Crystal & Space group & Case & Functional & Result & expt. \\
\hline
HgMnCl₂ & C2/m & (010)-plane biaxial strain: +1.6% & GGA-PBEsol & a 6.250 Å; cell parameter along the b axis 3.552 Å; D_calc 5.167 g/cm3; mean NN distance 2.754 Å; shortest bond length from Mn to its first coordination sphere 2.488 Å; longest center-to-vertex distance in the Mn coordination polyhedron 2.514 Å & - \\
In₂Br₅Cl & P1 & - & r2SCAN+D3(BJ) & cell volume per atom 30.6 A^3/atom & - \\
Al₃P₂As & P3m1 & - & DFT-LDA & formation energy -0.56 eV/atom & - \\
AgSbAsF₁₂ & P1 & - & rVV10 & bulk modulus 20 GPa & - \\
Hf₂Ge & I4/mcm & +3% [001]/[110] shear strain & HSE & lowest optical-branch frequency at the BZ center (negative for an imaginary mode) 79.45 cm^-1 & - \\
Ta2AuAl & P4/mmm & - & r²SCAN & formation energy -0.20 eV/atom & - \\
magnesium oxide & P4₂/mnm & - & HSE & calculated minimum vertical band gap 5.032 eV & MgO (cubic, Fm-3m): band gap = 7.5 eV \\
ReO3-type HfCaF₆ & - & - & GGA-PBEsol & cell volume per atom 19.1 A^3/atom & - \\
Hg₄CaS₃Te₂ & R3m & - & PET-MAD-S 1.6 (machine-learned potential) & C44 2.25 GPa; νH 0.413 & - \\
PdV₅ & Cmmm & - & r²SCAN & cell volume per atom 13.4 A^3/atom & - \\
anticotunnite magnesium germanide & - & - & PET-OMAD-S (machine-learned potential) & cell volume per atom 19.8 A^3/atom & - \\
CuCoHf₂ & Fm-3m & - & AM05 & cell volume per atom 15.6 A^3/atom & - \\
CdRh & P2₁3 & - & MS-B86bl & calculated band-gap energy 0.00 eV & - \\
Ga₂AlPSb₂ & I-4m2 & - & SevenNet-l3i5 (machine-learned potential) & VRH shear modulus G 26.41 GPa; Young's modulus E in the Hill approximation 68.75 GPa; C11 94.32 GPa; C12 34.31 GPa; C13 44.96 GPa; C33 82.69 GPa & - \\
GaIn₂YN₄ & Pm & - & GW (G0W0 from PBEsol) & calculated minimum vertical band gap 1.516 eV & - \\
face-centered cubic platinum & - & +3% uniaxial strain parallel to [111] & GFN1-xTB (tight binding) & total energy per atom referenced to zero strain -5.625 meV per atom; uniaxial stress (tension positive) -2.446 GPa & - \\